DFT results

Calculations on Ta on Hf's site next to interstitial N in monoclinic HfO2 [P21/c] (charge -3, spin 1/2, about C1 symmetry, nucleus: Hf with 7 O at 2.03 to 2.60 Å and 1 N at 2.23 Å, 3.42 Å from the atom with the most spin) with r²SCAN on HSE06 geometries yield a N↑ − N↓ in the atom's Voronoi cell of 0.022 electrons.
Calculations on Al on Zr's site next to interstitial H in HfZrO4 [Pc] (polar orthorhombic phase, Hf and Zr in alternate (001) planes, charge +1, spin 1/2, about C1 symmetry, nucleus: Hf with 7 O at 2.05 to 2.27 Å, 2.11 Å from the atom with the most spin) with PBEsol on HSE06 geometries (remark: a lower, rearranged state exists) yield a N↑ − N↓ in the atom's Voronoi cell of -0.006 electrons.
Calculations on B on a lattice site neighboring Sn on a lattice site in cubic diamond (carbon) (charge 0, spin 1/2, about C3v symmetry, nucleus: Sn with 6 C at 1.89 to 2.56 Å and 1 B at 1.94 Å, part of the defect, 1.94 Å from the atom with the most spin) with DD-PBE0 on HSE06 geometries yield a N↑ − N↓ in the atom's Voronoi cell of 0.156 electrons.
Calculations on substitutional S on the C site neighboring substitutional Ti on the Si site in 4H-silicon carbide [P6₃mc, #186] (4H polytype, charge 0, spin 1, on the quasi-cubic site of C and the quasi-cubic site of Si, about C3v symmetry, nucleus: Si with 4 C at 1.81 to 1.91 Å, 3.17 Å from the atom with the most spin, mean of 6 alike) with DFT-HSE06 yield a N↑ − N↓ in the atom's Voronoi cell of 0.015 electrons, a s-orbital spin population in the atom's PAW sphere of 0.001 electrons, a spin-up minus spin-down p occupation in the atom's PAW sphere of 0.002 electrons and a d-projected spin magnetization within the atom's PAW sphere of 0.002 electrons.
With r²SCAN on HSE06 geometries, we obtain for substitutional Y on the La site neighboring a H interstitial defect in hexagonal lanthana [P3̄m1, #164] (charge 0, spin 1/2, about Cs symmetry, nucleus: Y with 7 O at 2.24 to 2.74 Å, part of the defect, 4.8 Å from the atom with the most spin) (remark: this charge is never the stable one) a N↑ − N↓ in the atom's Voronoi cell of 0.003 electrons.
Calculations on substitutional N on the P site neighboring the P vacancy in indium phosphide (charge 0, spin 1/2, about C1 symmetry, nucleus: In with 1 N at 2.23 Å and 3 P at 2.58 to 2.59 Å, 3.72 Å from the atom with the most spin) with PBEsol on HSE06 geometries (remark: this charge is never the stable one) yield a N↑ − N↓ in the atom's Voronoi cell of 0.021 electrons.
Calculations on substitutional Hg on the Si site in zinc-blende Si₀.₅Ge₀.₅ (an ordered alloy, charge 0, spin 1, about C3v symmetry, nucleus: Ge with 3 Si at 2.37 Å and 1 Hg at 2.49 Å, 4.23 Å from the atom with the most spin) with DFT-HSE06 (remark: the ground state is unsure) yield a N↑ − N↓ in the atom's Voronoi cell of 0.006 electrons, a s-orbital spin population in the atom's PAW sphere of -0.003 electrons and a d-projected spin magnetization within the atom's PAW sphere of 0.005 electrons.
Calculations on substitutional Sr on the Zr site neighboring substitutional Ta on the Zr site in monoclinic zirconium dioxide (charge -2, spin 1/2, about C1 symmetry, nucleus: Zr with 7 O at 1.99 to 2.32 Å, 3.92 Å from the atom with the most spin) with r²SCAN on HSE06 geometries yield a N↑ − N↓ in the atom's Voronoi cell of 0.044 electrons.
Calculations on Hg on Si's site in β-Si3N4 [P63/m] (charge 0, spin 1, about Cs symmetry, nucleus: Hg with 4 N at 2.04 to 2.16 Å, part of the defect, 2.16 Å from the atom with the most spin) with r²SCAN on HSE06 geometries yield a N↑ − N↓ in the atom's Voronoi cell of 0.129 electrons.
Calculations on substitutional N on the O site neighboring substitutional Si on the Y site in cubic yttria [Ia3̄, #206] (charge -1, spin 1/2, on the Y site with 6 O at a mean 2.28 Å, about C1 symmetry, nucleus: Si with 3 O at 1.69 to 1.73 Å and 1 N at 1.74 Å, part of the defect, 3.77 Å from the atom with the most spin) with PBEsol on HSE06 geometries (remark: this charge is never the stable one) yield a N↑ − N↓ in the atom's Voronoi cell of 0.005 electrons.
Calculations on substitutional Cr on the Ti site in antiferrodistortive STO (charge +1, spin 1/2, about C1 symmetry, nucleus: Ti with 6 O at 1.83 to 2.09 Å, 3.94 Å from the atom with the most spin) with DFT-HSE06 (remark: some of the distortion may be the host's own) yield a N↑ − N↓ in the atom's Voronoi cell of 0.001 electrons and a d-projected spin magnetization within the atom's PAW sphere of 0.001 electrons.
Calculations on substitutional Al on the Si site neighboring substitutional La on the Hf site in zircon-type hafnium silicate (charge -1, spin 1/2, about C1 symmetry, nucleus: Hf with 8 O at 2.05 to 2.30 Å, 2.05 Å from the atom with the most spin) with DD-PBE0 on HSE06 geometries yield a N↑ − N↓ in the atom's Voronoi cell of -0.013 electrons.
Calculations on C on a lattice site neighboring a monovacancy in germanium (at the measured lattice, charge -1, spin 1/2, about Cs symmetry, nucleus: Ge with 1 C at 1.99 Å and 3 Ge at 2.48 to 2.51 Å, 1.99 Å from the atom with the most spin, mean of 3 alike) with DD-PBE0 on HSE06 geometries (remark: sensitive to the k-mesh) yield a N↑ − N↓ in the atom's Voronoi cell of -0.002 electrons.
With PBEsol on HSE06 geometries, we obtain for Se on Si's site next to interstitial Ni in diamond cubic Si [Fd-3m] (charge +1, spin 1/2, about Cs symmetry, nucleus: Si with 4 Si at 2.35 to 2.36 Å, 9.17 Å from the atom with the most spin) (remark: probably depends on the cell's size) a N↑ − N↓ in the atom's Voronoi cell of 0.011 electrons.
Calculations on a Ni interstitial defect in corundum (aluminum oxide) (charge +2, spin 1, about S6 symmetry, nucleus: Ni with 6 O at 1.97 Å and 2 Al at 2.24 Å, part of the defect and with the most spin) with PBEsol on HSE06 geometries yield a N↑ − N↓ in the atom's Voronoi cell of 1.448 electrons.
With PBEsol on HSE06 geometries, we obtain for substitutional Mn on the Ga site neighboring the N vacancy in gallium nitride (charge +3, spin 2, about Cs symmetry, nucleus: Mn with 3 N at 1.88 to 1.91 Å, part of the defect and with the most spin) a N↑ − N↓ in the atom's Voronoi cell of 3.589 electrons.
Calculations on substitutional C on the Si site neighboring a Li interstitial defect in α-quartz silica [P3₂21, #154] (charge 0, spin 1/2, about C1 symmetry, nucleus: Si with 4 O at 1.61 to 1.62 Å, 2.92 Å from the atom with the most spin) with PBEsol on HSE06 geometries yield a N↑ − N↓ in the atom's Voronoi cell of 0.017 electrons.
With r²SCAN on HSE06 geometries, we obtain for Tc on Ti's site in rutile TiO2 [P42/mnm] (charge 0, spin 3/2, about D2h symmetry, nucleus: Tc with 6 O at 1.99 to 2.00 Å, part of the defect and with the most spin) a N↑ − N↓ in the atom's Voronoi cell of 2.232 electrons.
With DD-PBE0 on HSE06 geometries, we obtain for O on P's site next to S on P's site in zinc-blende GaP [F-43m] (charge +1, spin 1/2, about Cs symmetry, nucleus: P with 4 Ga at 2.35 to 2.37 Å, 2.37 Å from the atom with the most spin, mean of 2 alike) (remark: this charge is never the stable one) a N↑ − N↓ in the atom's Voronoi cell of 0.081 electrons.
With DD-PBE0 on HSE06 geometries, we obtain for substitutional Os on the Ga site in gallium arsenide (charge 0, spin 1/2, about C3v symmetry, nucleus: Ga with 4 As at 2.45 Å, 8.09 Å from the atom with the most spin, mean of 3 alike) (remark: sensitive to the k-mesh) a N↑ − N↓ in the atom's Voronoi cell of 0.006 electrons.
Calculations on substitutional Ca on the Al site neighboring substitutional Ti on the Al site in aluminum nitride (charge +1, spin 1/2, about C1 symmetry, nucleus: Ti with 4 N at 1.85 to 1.93 Å, part of the defect, 4.76 Å from the atom with the most spin) with DD-PBE0 on HSE06 geometries yield a N↑ − N↓ in the atom's Voronoi cell of 0.000 electrons.